DFT results

crystal; symmetry; case; theory; remark; result
ScGe1−xSix (x = 0.767); Cmcm; configurationally random alloy; DFT (r2SCAN); -; "mixing enthalpy ΔH_mix 3.4 meV/atom; Ω (regular solution model) 0.038 eV per shared site; theoretical density 3.79 g/cc; relative excess volume V^E/V_Vegard 0.0 %"
trigonal MgZnMnF6; P-31c; (10-11) facet, terminated by F over F, Mn and Zn, from the bulk band edges; hybrid DFT (HSE06); -; electron affinity (EA) 2.27 eV
CaCu5-type ThFe5; -; (0001) facet, terminated by ThFe2 over 3 Fe; DFT (r2SCAN); -; workfunction 3.91 eV
orthorhombic YPS; Pnma; bromine incorporated on the sulfur sublattice (Br_S), site 4c at 0.49 0.25 0.69, in the growth that favours it most; r2SCAN with HSE06 band edges; -; "formation energy E_f of the defect with charge +1 for a Fermi level at the top of the valence band -0.30 eV; formation energy E_f of the defect with charge 0 for a Fermi level at the top of the valence band 0.59 eV"
tetragonal Ba2HfSe2S2; I4/mmm; niobium incorporated on the hafnium sublattice (Nb_Hf); hybrid DFT (HSE06); further charges may be stable; "(1+/0) donor level above the valence band 0.92 eV; (1+/0) donor level below the conduction band 0.48 eV"
spinel MgIn2O4; Fd-3m; (311) surface, ending in half a plane of In over 3 O, from the bulk band edges; hybrid DFT (HSE06); -; electron affinity (EA) 3.65 eV
tetragonal AgCuCdSnSe4; I-4; nitrogen incorporated on the selenium sublattice (N_Se), in the growth that favours it most; r2SCAN+rVV10 with HSE06 band edges; -; "formation energy E_f of the defect with charge 0 for a Fermi level at the top of the valence band 3.75 eV; formation energy E_f of the defect with charge -1 for a Fermi level at the top of the valence band 3.78 eV"
orthorhombic AgCu2PS4; Pmn21; nitrogen incorporated on the sulfur sublattice (N_S), site 2a at 0 0.13 0.59; hybrid DFT (HSE06); further charges may be stable; "(0/1−) acceptor level above the valence band 0.44 eV; (0/1−) acceptor level below the conduction band 1.98 eV"
Ta2V0.25Fe0.75O6; P42/mnm; configurationally random alloy; r2SCAN+U; -; "mixing enthalpy ΔH_mix 0.0 meV/atom; Ω (regular solution model) 0.001 eV per shared site; theoretical density 8.13 g/cc; relative excess volume V^E/V_Vegard 0.0 %"
trigonal Ba2(BO3)Br; P-3m1; nitrogen incorporated on the oxygen sublattice (N_O); r2SCAN with HSE06 band edges; -; photoluminescence linewidth at 300 K for recombination of a valence-band hole with the defect in charge state -1 0.69 eV
orthorhombic SrPtZn; Pnma; (101) facet, terminated by Sr over SrPt; DFT (r2SCAN); -; γ_surf 0.66 J m⁻²
C32H28MnO10; P-1; -; hybrid DFT (HSE06); -; calculated monolayer band gap 2.58 eV